Computed values

## BaSnZr₂O₆ (Pmm2, orthorhombic)
r2SCAN0 results
theoretical minimum direct energy gap: 5.210 eV

## ordered Hf₀.₅Ti₀.₅NbSi₂ (Pm, monoclinic)
LAK results
N(E) within ~0.2 eV of EF: 0.438 states/eV per atom